First-principles data

At the DFT-r2SCAN level, an O atom (bonded to 2 In, 1 Ga and 1 Zn; 2.99 Å from the defect) at an O vacancy (charge 0; the missing O was bonded to 3 In and 1 Zn; nearest metals Zn at 1.6 Å, In at 2.0 Å, In at 2.3 Å, In at 2.5 Å and Zn at 3.0 Å) in amorphous InGaZnO4 (a-InGaZnO4) (remark: such values missed their lab check; a learned potential made the glass) shows a quadrupole coupling C_Q of ¹⁷O of 1.95 MHz and a field-gradient asymmetry η of 0.30.